Computed values

TiCu3Zn4 (P4/mmm, tetragonal)
functional: DFT (PBEsol)
stiffness matrix element C33: 150.7 GPa
stiffness matrix element C44: 94.09 GPa
Poisson's ratio (Voigt–Reuss–Hill average): 0.327
polycrystalline longitudinal sound velocity: 4.971 km/s
transverse acoustic velocity vT in polycrystalline form: 2.518 km/s
elastic Debye temperature θD: 357.2 K

Zr2Hf3Ir (R-3m, rhombohedral)
functional: DFT (PBEsol)
stiffness matrix element C33: 256.3 GPa
stiffness matrix element C44: 62.71 GPa
intraband plasma frequency ωp (isotropic average): 3.509 eV
unscreened plasma energy in the basal plane: 3.228 eV
unscreened plasma frequency along c: 4.014 eV
direction-averaged resistivity scaling figure of merit (ρ0λ): 14.20 10⁻¹⁶ Ω m²

CoIn2 (I4/mcm, tetragonal)
functional: r2SCAN meta-GGA
remark: doubtful
stiffness matrix element C33: 232.0 GPa
stiffness matrix element C44: 40.54 GPa
Poisson's ratio (Voigt–Reuss–Hill average): 0.276
polycrystalline longitudinal sound velocity: 4.548 km/s
transverse acoustic velocity vT in polycrystalline form: 2.530 km/s
elastic Debye temperature θD: 313.2 K

TaRhFe (P63/mmc, hexagonal)
functional: DFT (PBEsol)
stiffness matrix element C33: 516.9 GPa
stiffness matrix element C44: 66.79 GPa
Poisson's ratio (Voigt–Reuss–Hill average): 0.323
polycrystalline longitudinal sound velocity: 5.484 km/s
transverse acoustic velocity vT in polycrystalline form: 2.803 km/s
elastic Debye temperature θD: 392.5 K

MgTi2Rh3 (P4/mmm)
functional: DFT (PBEsol)
stiffness matrix element C33: 234.4 GPa
stiffness matrix element C44: 73.94 GPa
intraband plasma frequency ωp (isotropic average): 3.415 eV
unscreened plasma energy in the basal plane: 3.932 eV
unscreened plasma frequency along c: 2.014 eV
direction-averaged resistivity scaling figure of merit (ρ0λ): 15.05 10⁻¹⁶ Ω m²

In3TeIS (P3m1, trigonal)
functional: DFT (PBEsol)
stiffness matrix element C33: 40.00 GPa
stiffness matrix element C44: 12.52 GPa
intraband plasma frequency ωp (isotropic average): 2.341 eV
unscreened plasma energy in the basal plane: 2.369 eV
unscreened plasma frequency along c: 2.282 eV
direction-averaged resistivity scaling figure of merit (ρ0λ): 45.15 10⁻¹⁶ Ω m²

Pb8Si7C (R3m)
functional: DFT (PBEsol)
stiffness matrix element C33: 90.22 GPa
stiffness matrix element C44: 16.46 GPa
Poisson's ratio (Voigt–Reuss–Hill average): 0.318
polycrystalline longitudinal sound velocity: 3.319 km/s
transverse acoustic velocity vT in polycrystalline form: 1.715 km/s
elastic Debye temperature θD: 188.1 K

magnesium germanium nitride (MgGeN2) (P3m1, trigonal)
functional: AM05
stiffness matrix element C33: 279.2 GPa
stiffness matrix element C44: 55.69 GPa
Poisson's ratio (Voigt–Reuss–Hill average): 0.276
polycrystalline longitudinal sound velocity: 7.345 km/s
transverse acoustic velocity vT in polycrystalline form: 4.089 km/s
elastic Debye temperature θD: 592.4 K

LaYCu2O4 (P-3m1, trigonal)
functional: DFT (PBEsol)
stiffness matrix element C33: 240.6 GPa
stiffness matrix element C44: 11.37 GPa
Poisson's ratio (Voigt–Reuss–Hill average): 0.387

Ba2IrZnN (P4/mmm, tetragonal)
functional: HISS
stiffness matrix element C33: 333.5 GPa
stiffness matrix element C44: 23.82 GPa
Poisson's ratio (Voigt–Reuss–Hill average): 0.279
polycrystalline longitudinal sound velocity: 3.893 km/s
transverse acoustic velocity vT in polycrystalline form: 2.156 km/s
elastic Debye temperature θD: 243.4 K

MgLaPd2Ge (I-4m2, tetragonal)
functional: DFT (PBEsol)
stiffness matrix element C33: 110.0 GPa
stiffness matrix element C44: 19.70 GPa
intraband plasma frequency ωp (isotropic average): 4.217 eV
unscreened plasma energy in the basal plane: 4.718 eV
unscreened plasma frequency along c: 2.973 eV
direction-averaged resistivity scaling figure of merit (ρ0λ): 13.05 10⁻¹⁶ Ω m²

MgAl2Se4 (P-42m)
functional: r2SCAN meta-GGA
stiffness matrix element C33: 59.77 GPa
stiffness matrix element C44: 26.08 GPa
Poisson's ratio (Voigt–Reuss–Hill average): 0.284
polycrystalline longitudinal sound velocity: 4.482 km/s
transverse acoustic velocity vT in polycrystalline form: 2.461 km/s
elastic Debye temperature θD: 278.5 K

NaSc2BiO6 (R3, rhombohedral)
functional: revPBE0+SOC
stiffness matrix element C33: 192.5 GPa
stiffness matrix element C44: 55.74 GPa
Poisson's ratio (Voigt–Reuss–Hill average): 0.288
polycrystalline longitudinal sound velocity: 6.140 km/s
transverse acoustic velocity vT in polycrystalline form: 3.349 km/s
elastic Debye temperature θD: 474.4 K

Sc2ZrAlN (P4/mmm, tetragonal)
functional: DFT (PBEsol)
stiffness matrix element C33: 289.6 GPa
stiffness matrix element C44: 83.06 GPa
intraband plasma frequency ωp (isotropic average): 3.759 eV
unscreened plasma energy in the basal plane: 3.565 eV
unscreened plasma frequency along c: 4.119 eV
direction-averaged resistivity scaling figure of merit (ρ0λ): 15.48 10⁻¹⁶ Ω m²

ordered K2Te0.5Se0.5 (P4/mmm, tetragonal)
functional: DFT (PBEsol)
stiffness matrix element C33: 27.50 GPa
stiffness matrix element C44: 7.15 GPa
Poisson's ratio (Voigt–Reuss–Hill average): 0.288
polycrystalline longitudinal sound velocity: 3.231 km/s
transverse acoustic velocity vT in polycrystalline form: 1.761 km/s
elastic Debye temperature θD: 170.4 K

Mo4C3 (R3m, rhombohedral)
functional: DFT (PBEsol)
stiffness matrix element C33: 523.6 GPa
stiffness matrix element C44: 106.8 GPa
Poisson's ratio (Voigt–Reuss–Hill average): 0.321
polycrystalline longitudinal sound velocity: 7.413 km/s
transverse acoustic velocity vT in polycrystalline form: 3.806 km/s
elastic Debye temperature θD: 570.7 K

LiZrNO (P-6m2, hexagonal)
functional: DFT (PBEsol)
remark: doubtful: two programs disagree under PBEsol
stiffness matrix element C33: 470.1 GPa

Mo3Pt2Cu3 (P-4m2, tetragonal)
functional: DFT (PBEsol)
stiffness matrix element C33: 330.9 GPa
stiffness matrix element C44: 116.4 GPa
Poisson's ratio (Voigt–Reuss–Hill average): 0.342
polycrystalline longitudinal sound velocity: 5.243 km/s
transverse acoustic velocity vT in polycrystalline form: 2.567 km/s
elastic Debye temperature θD: 357.4 K

BaCd2PtSi (I4mm, tetragonal)
functional: DFT (PBEsol)
stiffness matrix element C33: 110.4 GPa
stiffness matrix element C44: 33.27 GPa
intraband plasma frequency ωp (isotropic average): 4.293 eV
unscreened plasma energy in the basal plane: 3.649 eV
unscreened plasma frequency along c: 5.354 eV
direction-averaged resistivity scaling figure of merit (ρ0λ): 18.25 10⁻¹⁶ Ω m²

SrMnCoP2 (I-4m2, tetragonal)
functional: DFT (PBEsol)
stiffness matrix element C33: 93.02 GPa
stiffness matrix element C44: 59.14 GPa
Poisson's ratio (Voigt–Reuss–Hill average): 0.231
polycrystalline longitudinal sound velocity: 5.730 km/s
transverse acoustic velocity vT in polycrystalline form: 3.390 km/s
elastic Debye temperature θD: 443.7 K

BaCaS2 (R-3m)
functional: DFT (PBEsol)
stiffness matrix element C33: 89.40 GPa
stiffness matrix element C44: 40.27 GPa
Poisson's ratio (Voigt–Reuss–Hill average): 0.254
polycrystalline longitudinal sound velocity: 5.013 km/s
transverse acoustic velocity vT in polycrystalline form: 2.878 km/s
elastic Debye temperature θD: 317.8 K

Sc3ZnAl2 (P4/mmm)
functional: DFT (PBEsol)
stiffness matrix element C33: 98.80 GPa
stiffness matrix element C44: 89.85 GPa
Poisson's ratio (Voigt–Reuss–Hill average): 0.259
polycrystalline longitudinal sound velocity: 6.200 km/s
transverse acoustic velocity vT in polycrystalline form: 3.536 km/s
elastic Debye temperature θD: 442.3 K

ScHf4Cu (P4/mmm, tetragonal)
functional: DFT (PBEsol)
stiffness matrix element C33: 112.3 GPa
stiffness matrix element C44: 58.08 GPa
intraband plasma frequency ωp (isotropic average): 3.217 eV
unscreened plasma energy in the basal plane: 3.504 eV
unscreened plasma frequency along c: 2.548 eV
direction-averaged resistivity scaling figure of merit (ρ0λ): 14.22 10⁻¹⁶ Ω m²

Ni6SiSb (P4/mmm, tetragonal)
functional: DFT (PBEsol)
stiffness matrix element C33: 307.3 GPa
stiffness matrix element C44: 105.1 GPa
Poisson's ratio (Voigt–Reuss–Hill average): 0.312
polycrystalline longitudinal sound velocity: 6.054 km/s
transverse acoustic velocity vT in polycrystalline form: 3.162 km/s
elastic Debye temperature θD: 467.8 K